[r2SCAN meta-GGA] KAgO2 (Cmcm, no. 63), Sr(K) defect, 25% Sr: unit-cell edge length a = 4.112 Å, b lattice parameter = 11.88 Å, c = 5.976 Å, mean dopant-site bond length (CN = 6) = 2.554 Å, atomic volume change ΔΩ/Ω0 = -2.159 %
[GGA-PBE] Ti2MnOs (Fm-3m, no. 225), Co(Mn) defect, 1 in 8: unit-cell edge length a = 6.089 Å, mean dopant-site bond length (CN = 8) = 2.651 Å, atomic volume change ΔΩ/Ω0 = -0.228 %
[GGA-PBEsol] EuPtGa3 (Fmm2, no. 42): unit-cell edge length a = 6.022 Å, b lattice parameter = 6.029 Å, c = 10.60 Å, D_calc = 9.595 g/cm^3, mean nearest-neighbour distance = 2.612 Å, average bond length from Ga to its 4 closest atoms = 2.575 Å
[r2SCAN meta-GGA] YNbO4 (P2/c, no. 13), Ca(Y) defect, 1 in 4: unit-cell edge length a = 5.102 Å, b lattice parameter = 5.450 Å, c = 5.344 Å, mean dopant-site bond length (CN = 8) = 2.428 Å, atomic volume change ΔΩ/Ω0 = 0.976 %
[r2SCAN meta-GGA] Li3NbS4 (P-43m), Cl substituting for S, 1 in 16: unit-cell edge length a = 6.048 Å, mean dopant-site bond length (CN = 4) = 2.626 Å
[r2SCAN meta-GGA] HfTi2TaSi8 (Pm, no. 6): unit-cell edge length a = 7.128 Å, b lattice parameter = 3.598 Å, c = 7.177 Å
[PBE+D3(BJ)] Mo2Ta2S7Se (P3m1): unit-cell edge length a = 3.241 Å, c = 24.20 Å
[GGA-PBEsol] PdPt5Ge3 (Amm2): unit-cell edge length a = 3.448 Å, b lattice parameter = 11.75 Å, c = 6.711 Å, D_calc = 15.88 g/cm^3, mean nearest-neighbour distance = 2.498 Å, closest atom–atom distance = 2.443 Å
[r2SCAN meta-GGA] MoAl2 (Cmmm, no. 65): unit-cell edge length a = 4.100 Å, b lattice parameter = 12.04 Å, c = 3.652 Å
[GGA-PBEsol] B2CS, sheet: unit-cell edge length a = 2.847 Å, mean nearest-neighbour distance = 1.699 Å, thickness t measured between outermost atomic centres = 2.692 Å, average bond length from S to its 3 closest atoms = 1.885 Å
[GGA-PBE] ZnTe, Se(Te) defect, 1 in 16: unit-cell edge length a = 6.153 Å, mean dopant-site bond length (CN = 4) = 2.531 Å, atomic volume change ΔΩ/Ω0 = -1.328 %
[GGA-PBEsol] YSc2N3 (C2/m, no. 12), Ca(Y) defect, 1 in 5: unit-cell edge length a = 5.658 Å, b lattice parameter = 9.764 Å, c = 3.241 Å, mean dopant-site bond length (CN = 6) = 2.389 Å, atomic volume change ΔΩ/Ω0 = -0.100 %